First-principles data

According to r2SCAN+rVV10 with HSE06 band edges, a GeH/GaSe van der Waals heterostructure (remark: this method failed a lab check: barrier for holes) has a hole barrier from the lower sheet into the upper of -1.22 eV.